According to harmonic transition-state theory on r²SCAN+rVV10//rev-vdW-DF2, CH2C(C)CH* → CH2CCH* + C* on Ru(10-11) (remark: the same calculation in rev-vdW-DF2 missed its lab check on barriers) has a log10(k_1/s⁻¹), forward step, T = 200 °C of 0.8, a log10(k_1/s⁻¹), forward step, T = 300 °C of 3.0, a log10(k_1/s⁻¹), forward step, T = 400 °C of 4.6 and a log₁₀(k_−1/s⁻¹), reverse step, per site with θ = 1 for each reacting adsorbate, T = 300 °C of -5.4.
According to harmonic transition-state theory on optB88-vdW//rev-vdW-DF2, CCHCHC(C)CHC* → CCHCHCCHC* + C* on Ir(111) (remark: the same calculation in rev-vdW-DF2 missed its lab check on barriers; the saddle is mainly another motion than the bond's breaking) has a log10(k_1/s⁻¹), forward step, T = 200 °C of -2.7, a log10(k_1/s⁻¹), forward step, T = 300 °C of 0.1, a log10(k_1/s⁻¹), forward step, T = 400 °C of 2.0 and a log₁₀(k_−1/s⁻¹), reverse step, per site with θ = 1 for each reacting adsorbate, T = 300 °C of -0.1.